According to DFT (r2SCAN), MgIn₂HfO₆ (R3, #146) has a formation energy of -2.60 eV per atom.
According to DFT (r2SCAN), YMg₃Ir (P2₁/m, #11) has a formation energy of -0.39 eV per atom.
At the DFT (r2SCAN) level, CsBeH₃ (C2/m, #12) shows a formation energy of -0.32 eV per atom.
According to DFT (r2SCAN), Ba₂MgTe₃O₁₂ (R-3m, #166) has a formation energy of -1.84 eV per atom.